Computed values

L12 Ni3Sn / DFT (r2SCAN) / root-mean-square displacement of Ni along one axis at 298 K 0.074 Å / root-mean-square displacement of Sn along one axis at 298 K 0.064 Å
In2Si2O7 (space group C2/m) / DFT (r2SCAN) / root-mean-square displacement of In along one axis at 298 K 0.065 Å / root-mean-square displacement of Si along one axis at 298 K 0.061 Å / root-mean-square displacement of O along one axis at 298 K 0.086 Å
Ba2SrSi6O12N2 (space group P-3) / DFT (r2SCAN) / root-mean-square displacement of Ba along one axis at 298 K 0.094 Å / root-mean-square displacement of Sr along one axis at 298 K 0.093 Å / root-mean-square displacement of Si along one axis at 298 K 0.068 Å / root-mean-square displacement of O along one axis at 298 K 0.090 Å / root-mean-square displacement of N along one axis at 298 K 0.081 Å
KAsF6 (space group R-3) / DFT (r2SCAN) / root-mean-square displacement of K along one axis at 298 K 0.162 Å / root-mean-square displacement of As along one axis at 298 K 0.124 Å / root-mean-square displacement of F along one axis at 298 K 0.168 Å